Simulation summary

formation of cyclo[CCCH2CH2CHCHCH2CH2]* and H* from cyclo[CCH2CH2CHCHCH2CH2CH]* on the Ir(100) facet
functional: harmonic transition-state theory on rev-vdW-DF2
remark: this method missed its lab check on barriers
log10 of the forward rate constant in s⁻¹ (200 °C): 12.7
log10 of the forward rate constant in s⁻¹ (300 °C): 12.8
log10 of the forward rate constant in s⁻¹ (400 °C): 12.8
log10 of the backward rate constant in s⁻¹ (300 °C, per site at unit coverages): 4.8

the reaction PF2* → PF* + F* on Co/Si-terminated CoSi2(110)
functional: harmonic transition-state theory on RPBE//rev-vdW-DF2
log10 of the forward rate constant in s⁻¹ (200 °C): 6.3
log10 of the forward rate constant in s⁻¹ (300 °C): 7.5
log10 of the forward rate constant in s⁻¹ (400 °C): 8.4
log10 of the backward rate constant in s⁻¹ (300 °C, per site at unit coverages): 2.0

breakdown of Zn(C2H5)2* into Zn(C2H5)* and C2H5* on an Ru(0001) surface carrying a preadsorbed O layer of 9.8 atoms per nm², A = 1.02 nm²
functional: harmonic transition-state theory on optB88-vdW//rev-vdW-DF2
remark: the same calculation in rev-vdW-DF2 missed its lab check on clean surfaces' barriers; it may split as it lands; may be too fast, as any rise to the separated fragments isn't counted
log10 of the forward rate constant in s⁻¹ (200 °C): 12.4
log10 of the forward rate constant in s⁻¹ (300 °C): 12.5
log10 of the forward rate constant in s⁻¹ (400 °C): 12.5

the reaction CH3CH(CH3)NC(CH3)N* → CH3C(CH3)NC(CH3)N* + H* on Al/Ni-terminated NiAl(110) precovered with 12.8 Al per nm², 0.94 nm² cell
functional: harmonic transition-state theory on rev-vdW-DF2
remark: this method missed its lab check on clean surfaces' barriers; the surface itself rearranges
log10 of the forward rate constant in s⁻¹ (200 °C): -1.9
log10 of the forward rate constant in s⁻¹ (300 °C): 0.6
log10 of the forward rate constant in s⁻¹ (400 °C): 2.4
log10 of the backward rate constant in s⁻¹ (300 °C, per site at unit coverages): 9.8

CH2* → CH* + H*, Al/Cu-terminated θ-CuAl2(101)
functional: harmonic transition-state theory on r²SCAN+rVV10//rev-vdW-DF2
remark: the same calculation in rev-vdW-DF2 missed its lab check on barriers
log10 of the forward rate constant in s⁻¹ (200 °C): 2.3
log10 of the forward rate constant in s⁻¹ (300 °C): 4.2
log10 of the forward rate constant in s⁻¹ (400 °C): 5.5
log10 of the backward rate constant in s⁻¹ (300 °C, per site at unit coverages): 5.8

surface step MoO2I2* + Zn* → MoO2I* + ZnI* on an Mo(110) slab carrying 14.3 preadsorbed Zn atoms per nm², A = 1.12 nm²
functional: harmonic transition-state theory on optB88-vdW//rev-vdW-DF2
remark: the same calculation in rev-vdW-DF2 missed its lab check on clean surfaces' barriers; an adsorbed state may be short-lived; it may split as it lands; no saddle, as the path falls straight to the products; may be too fast, as any rise to the separated fragments isn't counted
log10 of the forward rate constant in s⁻¹ (200 °C, per site at unit coverages): 12.8
log10 of the forward rate constant in s⁻¹ (300 °C, per site at unit coverages): 12.9
log10 of the forward rate constant in s⁻¹ (400 °C, per site at unit coverages): 12.9

H2O2* → 2 OH* on CO-precovered Rh(111) (9.9 CO/nm²), A = 1.01 nm²
functional: harmonic transition-state theory on rev-vdW-DF2
remark: this method missed its lab check on clean surfaces' barriers
log10 of the forward rate constant in s⁻¹ (200 °C): 11.0
log10 of the forward rate constant in s⁻¹ (300 °C): 11.3
log10 of the forward rate constant in s⁻¹ (400 °C): 11.4
log10 of the backward rate constant in s⁻¹ (300 °C, per site at unit coverages): -8.0